Computed values

## monoclinic SnGe3Si [Cm], Al_Ge defect (site 4 of 6), 1 of 18 replaced
PET-MAD-S 1.6 (machine-learned potential) results
ΔE_sub: -0.2 eV

## rhombohedral Mg-Pd compound Mg4Pd3 [R-3], Li_Pd defect, 1 of 12 replaced
DFT-HSE06 results
ΔE_sub: 1.4 eV

## Sc2In3GaN6 [P3m1], Hg substituting for In (site 1 of 3), 1 in 9
DFT-HSE06 results
remark: doubtful: it includes the strain energy of another functional's geometry
ΔE_sub: 3.8 eV

## tetragonal nickel zinc antimonide Ni9Zn2Sb [P4/mmm], As_Sb defect, 1 of 4 replaced
r2SCAN+rVV10 results
ΔE_sub: -0.1 eV

## tetragonal Ti2Ir2Co2ZnGa [P-4m2], Al_Zn defect, 1 of 4 replaced
DFT-r2SCAN results
ΔE_sub: -1.5 eV

## reidite (zirconium orthosilicate) [I4_1/a], S_O defect, 1 of 16 replaced
N12 results
remark: doubtful: it includes the strain energy of another functional's geometry
ΔE_sub: 5.5 eV

## beta-aluminium titanate [Cmcm], Se_O defect (next to 2 Al and 1 Ti), 1 of 30 replaced
DFT-r2SCAN results
ΔE_sub: 5.9 eV

## hexagonal cesium rubidium lanthanum oxide CsRbLa2O4 [P-6m2], Ba_La defect, 1 of 8 replaced
DFT-PBEsol results
ΔE_sub: 4.1 eV

## hexagonal ZrTiCSe [P6_3mc], Si_C defect, 1 of 8 replaced
r2SCAN+SOC results
ΔE_sub: 1.9 eV

## tetragonal hafnium telluride Hf3Te2 [I4/mmm], K_Hf defect (13-fold site), 1 of 15 replaced
r2SCAN+rVV10 results
ΔE_sub: 2.5 eV

## tetragonal copper chromium selenide Cu4CrSe4 [I-42m], In_Cr defect, 1 of 4 replaced
DFT-PBEsol results
ΔE_sub: 0.7 eV

## orthorhombic Pb2SSe [Pmmm], Cl_Se defect (site 2 of 2), 1 of 6 replaced
r2SCAN+SOC results
ΔE_sub: -0.4 eV

## D022 niobium trialuminide [I4/mmm], Rh_Al defect (site 2 of 2), 1 of 27 replaced
DFT-HSE06 results
remark: doubtful: it includes the strain energy of another functional's geometry
ΔE_sub: 0.2 eV

## tetragonal YCuOSe [P4/nmm], Zn_Cu defect, 1 of 8 replaced
vdW-DF3-opt1 results
remark: doubtful: it includes the strain energy of another functional's geometry
ΔE_sub: 1.1 eV

## orthorhombic La-Pd-Cu-Sn compound La2PdCu3Sn4 [C222], Ga_Sn defect (site 2 of 3), 1 of 12 replaced
DFT-PBEsol results
ΔE_sub: 0.0 eV

## Ti2Ag [I4/mmm], W substituting for Ag, 1 in 9
DFT-r2SCAN results
ΔE_sub: 0.9 eV

## Ba2AgAuSb2 [P-6m2], Sn substituting for Sb (next to 3 Ag), 1 in 8
r2SCAN+SOC results
ΔE_sub: 1.2 eV

## tetragonal Ti-Mo-Al compound Ti2MoAl5 [P4/mmm], Nb_Ti defect (site 2 of 2), 1 of 8 replaced
MACE-MPA-0 (machine-learned potential) results
ΔE_sub: 0.4 eV

## T′-phase lanthanum cuprate, Se_O defect (4-fold site), 1 of 20 replaced
DFT-r2SCAN results
ΔE_sub: 5.7 eV

## wurtzite-stannite CZGS, Bi_S defect (site 1 of 3), 1 of 16 replaced
DFT-PBEsol results
ΔE_sub: 2.6 eV

## cubic titanium copper sulfide TiCu3S4 [P-43m], Cl_S defect, 1 of 16 replaced
DFT (LDA) results
remark: doubtful: it includes the strain energy of another functional's geometry
ΔE_sub: -0.7 eV

## MgLa2InN [P4/mmm], Cd substituting for Mg, 1 in 6
DFT-HSE06 results
ΔE_sub: 0.7 eV

## tetragonal SnSi2Ge3 [P-4m2], Sb_Ge defect (site 2 of 4), 1 of 12 replaced
DFT (LDA) results
ΔE_sub: 0.9 eV

## stibioclaudetite (SbAsO3) [P21/c], Si substituting for Sb, 1 in 8
HSE06+D3(BJ) results
ΔE_sub: -0.9 eV